{"formula": "a-TiO2 with a surface OH coverage of 4.1 per nm²", "case": "tetrakis(dimethylamido)titanium adsorbed on a full inhibitor layer of (dimethylamino)trimethylsilane (bound by SiMe3(NMe2) + H* → SiC3H9* + C2H7N; 3.4 per nm²), 1.46 nm² supercell", "xc": "r2SCAN+rVV10", "remark": "one patch of a glass that a learned potential made", "d_min(H_molecule–H_inhibitor) [angstrom]": 2.27, "precursor Ti height above the top non-hydrogen atom of the undisturbed layer [angstrom]": 1.9, "Bader net charge of the adsorbate [e]": 0.01}
{"formula": "interstitial H at the coincidence interface of B20 CoSi(001) with TiN(001)", "case": "solute coverage 1 atom per 0.77 nm², 4:9 coincidence cell, 0° rotation, TiN strained -2.4% and -2.4%", "xc": "PBEsol", "remark": "the same calculation in r2SCAN missed its lab check; an idealized interface, with no sites tried inside the TiN; the interface was relaxed in a higher electronic state", "solute-induced change in the work of separation per solute atom in the Rice-Wang model, solute on the TiN side after fracture (negative = embrittling) [eV]": 0.36}
{"formula": "gaseous Ru(CH3C(CH2)C(CH2)CH2)(CO)3", "xc": "ωB97X-D3(BJ)", "permanent dipole moment [D]": 2.31}
{"formula": "Ti_Ir in Ir(111) (site depth 2.2 Å)", "xc": "BEEF-vdW on rescaled rev-vdW-DF2 geometries", "remark": "the same calculation in rev-vdW-DF2 missed its lab check on pure metals", "ΔE_sub (Ti from Ti(s), Ir to Ir(s)) [eV]": -3.26, "segregation energy relative to the equivalent site 4.4 Å below the surface (negative if this site is favored) [eV]": -0.65}
{"formula": "decomposition of chemisorbed or physisorbed CH3CN to surface-bound CH2CN and H on N/Ti-terminated TiN(100)", "xc": "RPBE//rev-vdW-DF2", "activation barrier relative to the adsorbed reactant [eV]": 1.31, "transition-state energy referenced to the vapor-phase reactant [eV]": 1.12}
{"formula": "clean NiSi(010) surface (indexed in Pnma with b as the shortest axis)", "case": "surface Ni atom (bonded to 4 Si, and to Al of the adsorbate; 0.1 Å below the adsorbate-free surface's top heavy atom) beside reacted AlMe2(OiPr) (split into C4H10AlO (on Ni and Si) and CH3 (on Si)), areal coverage of 0.44 per square nanometer", "xc": "r2SCAN ΔSCF on r2SCAN+rVV10 geometries", "remark": "its lab check passed, but had no case like this; the thin slab distorts; the surface is metastable, as it has a lower form; its calibration, in a metal, may not carry over; other products may be lower", "Ni 2p3/2 binding energy (referenced to the Fermi level, calibrated to one measured line) [eV]": 853.27}
{"formula": "YAG (YAG)", "case": "Ni dopant on an Al site, Wyckoff 16a site, 6-fold coordinated by O, mean neighbour distance 1.92 Å", "xc": "r2SCAN", "number of unpaired spins in charge state +1": 0.0, "number of unpaired spins in charge state 0": 1, "number of unpaired spins in charge state -1": 2, "Ni site-projected magnetic moment inside the PAW augmentation sphere, defect charge 0 [μB]": 0.87, "Ni site-projected magnetic moment inside the PAW augmentation sphere, defect charge -1 [μB]": 1.67}
{"formula": "glassy Zn2SiO4", "case": "reaction Si-O + HF → Si-F + H-O of one molecule with one Si-O bond, for cleavage of one typical Si–O bond of length 1.65 Å, Si center bound to 4 O, departing O bound to 1 Si and 2 Zn, angles at O of 117° and 134° to the bond", "xc": "transition-state theory on r2SCAN+rVV10", "remark": "not checked against measurements; a learned potential made the glass; other bonds change too; may be several orders of magnitude too high; the search is unsure in glasses with a metal; the highest of 3 saddles; no tunnelling or back reaction", "log10 of the reaction rate per bond in s⁻¹ at 25 °C, in equilibrium with the gas at 1 bar": -9.2}
{"formula": "hydroxylated monoclinic ZrO2(-111), with 4.5 bridging OH per nm²", "case": "reaction [C6H5N]H* + Hf(NMe2)4 → [C6H5N]Hf(NMe2)3* + HNMe2 (Hf(NMe2)4 = tetrakis(dimethylamido)hafnium) at a full inhibitor layer of aniline (bound by aniline + OH* → C6H6N* + H2O; 2.3 per nm²), less one molecule per cell,, 1.33 nm² cell, gas at 10 Pa", "xc": "transition-state theory on HSE06-D3(BJ)//r2SCAN+rVV10", "remark": "not checked against measurements; from a constrained structure, not a true saddle; the top may be a constrained point on the way into the layer; with estimated vibrations", "log10 of the surface reaction rate constant relative to the adsorbed state, k in s⁻¹, T = 250 °C": 5.0}
{"formula": "the reaction SiN(C(CH3)(NCH3))(CH3)* → Me-amd* + Si* on Si-terminated MnP-type RhSi(011) (axes b < a < c)", "case": "Me-amd: N,N'-dimethylacetamidinate", "xc": "RPBE//rev-vdW-DF2", "remark": "not checked against measurements", "reaction energy with each species adsorbed separately [eV]": 0.19}
{"formula": "low quartz (silica)", "case": "Ir at an interstitial site, charge +1, spin 1, about C2 symmetry, nucleus: Si with 4 O at 1.59 to 1.67 Å, 2.87 Å from the atom with the most spin, mean of 2 alike", "xc": "r2SCAN on HSE06 geometries", "spin-up minus spin-down electron count in the atom's Voronoi cell [electrons]": 0.000}
{"formula": "Ru", "sg": "P63/mmc", "case": "free-standing 3.05 nm thick (10-10) film, 26 atomic layers, both faces Ru-terminated and cut 0.78 Å above the next layer, 300 K, current along [1-210], by projection on atomic spheres", "xc": "r2SCAN", "remark": "magnetic here, unlike the bulk, perhaps spuriously; functionals differ widely on its moments", "layer-resolved ballistic conductance fraction (layer 1 from the top) [%]": 5.2, "layer-resolved ballistic conductance fraction (layer 2 from the top) [%]": 4.9, "layer-resolved ballistic conductance fraction (layer 3 from the top) [%]": 4.3, "layer-resolved ballistic conductance fraction (layer 4 from the top) [%]": 3.6, "layer-resolved ballistic conductance fraction (layer 5 from the top) [%]": 3.7, "layer-resolved ballistic conductance fraction (layer 6 from the top) [%]": 3.9}
{"formula": "Sr-doped tetragonal (P42/nmc) ZrO2 with Sr on 3.12% of cation sites and compensating vacancies on 1.56% of O sites", "case": "on a (111) polar-phase template at +2% epitaxial strain, in its own energetically favored orientation, one Zr31SrO63 quasirandom configuration", "xc": "PBEsol", "remark": "the same calculation in r2SCAN+rVV10 missed its lab check; the tetragonal cell is distorted, and is tetragonal only on average", "ΔE vs. polar Pca21 film [meV per formula unit]": 1.2}
{"formula": "bare Co(0001)", "case": "etch step Cl2(g) → 2 Cl (each on 3 Co) (Cl2 breaking its Cl-Cl bond), 0.84 nm² cell", "xc": "r2SCAN+rVV10", "remark": "not checked against measurements", "reaction energy from the separated reactants to the product [eV]": -5.27}
{"formula": "gaseous SbI2⁻", "case": "triplet, anion of: antimony diiodide", "xc": "ωB97X-D3(BJ)", "remark": "a ground state's spin is unsure", "Hirshfeld charge q(Sb) [e]": -0.02, "Hirshfeld charge q(I) per atom [e]": -0.49, "Hirshfeld N_α − N_β for the Sb atom": 1.75, "Hirshfeld spin density on each iodine atom": 0.13}
{"formula": "a-SiO_x with x = 1.5 (simulation cell: Si44O66)", "case": "reaction Si-Si + HF → Si-F + H-Si of one molecule with one Si-Si bond, at one 2.37 Å bond picked for a low product, with the attacked Si bonded to 3 O and 1 Si, and the leaving Si to 2 O and 2 Si at angles of 99°, 109° and 117° to the bond", "xc": "PBE0-D3(BJ) on r2SCAN+rVV10 geometries", "remark": "not checked against measurements; the glass is a bond-switching model", "energy of the pre-reaction complex relative to the gas-phase molecule and the bare glass [eV]": -0.20}
{"formula": "amorphous In-Ga-Zn oxide (In:Ga:Zn = 5:1:3)", "case": "O atom (bonded to 3 In; to 3 In and 1 Zn without the defect; 3.09 Å from the defect) at interstitial H (charge -1; as H on metal; nearest metals Zn at 1.7 Å, In at 1.9 Å, In at 2.9 Å, Zn at 3.1 Å and In at 3.5 Å)", "xc": "r2SCAN", "remark": "not checked against measurements; a learned potential made the glass; usually not the lowest form at this charge; includes a lasting rearrangement of the glass; without the cell's charged background, about 0.2 eV higher per unit of positive charge; with the core hole its sign may differ", "initial-state ΔBE(O 1s) vs. the O mean in the defect-free film [eV]": -0.47, "defect-induced initial-state shift in the O 1s binding energy of the same atom [eV]": -0.25}
{"formula": "gas-phase reaction ZrF → Zr + F", "xc": "a collision-limit estimate on ωB97M(2)//PBE0-D3(BJ)", "remark": "not checked against measurements; a ground state's spin is unsure; spin-orbit coupling is treated only roughly", "upper bound on log10(k∞/s⁻¹) at 200 °C": -52.7, "upper bound on log10(k∞/s⁻¹) at 300 °C": -40.8, "upper bound on log10(k∞/s⁻¹) at 400 °C": -32.5}
{"formula": "individual Ru adatom at the Rh(111) B-step with triangular microfacets", "xc": "RPBE", "remark": "the same calculation in r2SCAN+rVV10 missed its lab check on barriers; the adatom is metastable, as it's lower once it enters or rearranges the surface; functionals disagree on its spin", "terrace migration energy for hopping, upper terrace [eV]": 0.200, "E_d for hopping along the lower side of the step edge [eV]": 0.573, "activation energy for hopping down over the step edge, starting at the upper edge [eV]": 0.346, "saddle-point energy for hopping down the step relative to the terrace-diffusion saddle point [eV]": 0.395, "downhill exchange barrier at the step, from the upper edge [eV]": 0.075, "ΔE_ES for the exchange mechanism, E_TS(descent) − E_TS(terrace) [eV]": 0.124}
{"formula": "rutile SnO2", "sg": "P42/mnm", "case": "Mg on Sn's site, in its lowest form at each charge", "xc": "DD-r2SCAN", "remark": "not checked against measurements", "V_rel (q = -2, E_F = VBM) [Å³]": 1.8, "ΔV_rel (q = -2, E_F = E_C) [Å³]": -15.5, "strain derivative of the defect formation energy, dE_f/dε, for biaxial tension in the (001) plane, q = -2, E_F at the VBM [meV/%]": -54, "strain coefficient of the formation energy for uniaxial stress along [100], tension positive, charge state q = -2, E_F = VBM [meV/%]": -11}
{"formula": "bare Cu(111) versus methylated amorphous SiO2 (SiOCH model) with 2.8 Si-CH3 per nm² and 1.4 OH per nm²", "case": "initial uptake of (ethylcyclopentadienyl)(pyrrolyl)ruthenium after the inhibitor bis(dimethylamino)dimethylsilane (100 Pa; a layer with a one-molecule gap in each cell wherever it stays, which leaves SiOCH with none), gas-phase precursor at a pressure of 10 Pa", "xc": "transition-state theory on rev-vdW-DF2//r2SCAN+rVV10 (no better than guessing on published processes)", "remark": "this method missed its lab check on sticking probabilities; first steps on ideal surfaces, not a film's selectivity; one patch of a glass that a learned potential made; the limits are for a further step that takes 1 s or no time; the slab may have a lower form; this approach missed its lab check on selectivity; uptake on Cu(111) may be too high", "lower bound on the uptake rate on Cu(111) relative to that on SiOCH at 150 °C, as log10": 3.6, "lower bound on the uptake rate on Cu(111) relative to that on SiOCH at 250 °C, as log10": 2.2, "lower bound on the uptake rate on Cu(111) relative to that on SiOCH at 350 °C, as log10": 1.4, "upper limit of the log10 uptake-rate ratio Cu(111)/SiOCH at 150 °C": 12.8, "upper limit of the log10 uptake-rate ratio Cu(111)/SiOCH at 250 °C": 4.7, "upper limit of the log10 uptake-rate ratio Cu(111)/SiOCH at 350 °C": 3.4}
{"formula": "HfO2 on InP(001) (In-term.)", "case": "Hf atom (bonded to 6 O at 1.99 to 2.17 Å; 5.8 Å into the amorphous HfO2 from the interface) in a stack", "xc": "PBEsol ΔSCF on HSE06 geometries", "remark": "atoms' shifts narrowly missed their lab check; one small model of the interface; the frozen core made Hf's shifts 21% too large in test molecules", "Hf 4f XPS peak shift towards higher binding energy from the average position inside the amorphous HfO2 [eV]": -0.34, "initial-state component of the hafnium 4f chemical shift from the mean peak position inside the amorphous HfO2 [eV]": -0.38, "final-state (relaxation) component of the Hf 4f chemical shift referenced to the mean peak position inside the amorphous HfO2 [eV]": 0.04}
{"formula": "gaseous RuO2H", "case": "name: hydridodioxoruthenium", "xc": "ωB97M-V//ωB97X-D3(BJ)", "energy of the rearranged cation relative to the cation at the neutral geometry [eV]": -2.07, "ΔE_relax (anion, neutral geometry → anion geometry) [eV]": -0.26}
{"formula": "clean MgO(100)", "case": "Si atom (bonded to 2 H and 2 Cl, and to O of the surface) of intact adsorbed SiH2Cl2, areal coverage of 0.71 per square nanometer", "xc": "r2SCAN+rVV10", "remark": "a bond of the surface opens", "Si–H bond length [angstrom]": 1.48, "Si–Cl bond length [angstrom]": 2.31, "Si–O(surf) bond length [angstrom]": 1.68, "height relative to the topmost heavy atom of the surface before adsorption [angstrom]": 2.2}